Calculated properties

With PBEsol ΔSCF on r²SCAN+rVV10 geometries, we obtain for an O atom (in a molecule with no bond to the surface; bonded to C and Si; one of 3 alike) of intact adsorbed (3-aminopropyl)triethoxysilane on amorphous SiO2 surface at a coverage of 4.1 Si-CH3 groups per nm² (surface coverage 0.69 nm⁻²) (remark: its lab check passed, but had no case like this; one small patch, and a learned potential made the glass) an O 1s core ionization energy (relative to the vacuum level of the surface with no adsorbate, calibrated using one experimental peak) of 537.00 eV and an oxygen 1s core-electron binding energy shift (ΔCEBE) from the same level in the substrate of -0.30 eV.
Calculations on an O atom (bonded to C, and to Hf of the surface; accepting an H bond from O) of intact adsorbed acetylacetone (enol) on bare m-HfO2(-111) surface (surface coverage 0.76 nm⁻²) with PBEsol ΔSCF on r²SCAN+rVV10 geometries (remark: its lab check passed, but had no case like this; at best metastable, as a reacted form is lower) yield an O 1s core ionization energy (relative to the vacuum level of the surface with no adsorbate, calibrated using one experimental peak) of 536.73 eV and an oxygen 1s core-electron binding energy shift (ΔCEBE) from the same level in the substrate of 1.08 eV.
With r²SCAN ΔSCF on r²SCAN+rVV10 geometries, we obtain for a surface O atom (bonded to 3 Al; accepting an H bond from O; 2.9 Å below the adsorbate-free surface's top heavy atom) beside intact adsorbed SiMeCl3 on amorphous Al2O3 with 7.2 OH per nm² (coverage 0.90 per nm²) (remark: its lab check passed, but had no case like this; one small patch, and a learned potential made the glass; the surface is metastable, as it has a lower form; at best metastable, as a reacted form is lower; a bond of the surface opens) an O 1s core ionization energy (relative to the vacuum level of the surface with no adsorbate, calibrated using one experimental peak) of 535.97 eV, an oxygen 1s core-electron binding energy shift (ΔCEBE) from the same level in the substrate of -0.06 eV, an O 1s CLS in the initial-state approximation, relative to the substrate peak of -0.12 eV and a final-state relaxation term in BE(O 1s) − BE(substrate O 1s) of 0.06 eV.